Calculated properties

| compound | case | functional | remark | result |
|---|---|---|---|---|
| hydroxylated α-cristobalite SiO2(101) (4.9 OH/nm², single silanols) | etch step (*O)3Si(CF3) + HCl(g) → (*O)3SiCl + CHF3(g) (HCl replacing CF3), 1.63 nm² cell | HSE06-D3(BJ)//r²SCAN+rVV10 with a ωB97M-V cluster correction | r2SCAN+rVV10 missed its lab check on barriers | energy barrier from the adsorbed reactants to the transition state 2.82 eV; ΔE‡ measured from the separated reactants 2.54 eV; backward activation energy E_a,b (adsorbed products as reference) 4.19 eV |
| Si(111) with a full layer of H, one on each top Si atom | etch step (*Si)SiBr3 + Br2(g) → *SiBr + SiBr4(g) (Br2 breaking the last Si-Si back bond), 1.15 nm² cell | rev-vdW-DF2//r²SCAN+rVV10 | r2SCAN+rVV10 missed its lab check on barriers; a lower path may exist | intrinsic activation energy (relative to the adsorbed reactant) 1.30 eV; energy of the TS referenced to the separated reactants 0.95 eV; transition-state energy relative to the adsorbed products 3.39 eV; overall energy barrier, desorption included (largest energy rise from any state to any later state) 1.30 eV |
| otherwise unpassivated Si(001)-(2×1) with Ge in the topmost layer | reaction SiH2* → SiH* + H* (decomposition of an adsorbed fragment; the group's H moves to a surface Ge atom that is bonded to its site) bridging neighbouring atoms of two dimers in one row (Ge and Ge), 2.36 nm² cell | r²SCAN+rVV10 | this method missed its lab check on barriers; the reference surface relaxed to a lower form | forward reaction barrier, E_a,fwd 1.21 eV; reverse reaction barrier 0.82 eV |
| amorphous RuO2 film on Ru(0001) bearing 3.8 OH/nm² (model of the native oxide on Ru) | reaction O-H* + MoF6 → O-MoF5* + HF, 1.57 nm² cell | optB88-vdW//r²SCAN+rVV10 | r2SCAN+rVV10 missed its lab check on barriers; a higher saddle may lie on the way; a structure isn't fully relaxed; its electronic state is in doubt; one patch of a glass that a learned potential made; the reference surface relaxed to a lower form | E_a from the adsorbed state 0.42 eV; transition-state energy referenced to the reactants at infinite separation -0.93 eV |